{"compound": "intermediate of the gas-phase ligand exchange Cu(Me-amd) + SiH3N(CH3)2 → Cu(N(CH3)2) + SiH3N(C(CH3)(NCH3))(CH3)", "system": "singlet, with both the old and the new bonds; Me-amd: N,N'-dimethylacetamidinate", "method": "PW6B95-D3(BJ)//ωB97X-D3(BJ)", "remark": "not checked against measurements", "enthalpy minus the summed enthalpies of the isolated reactants, all at 298 K [kJ mol⁻¹]": -108.4}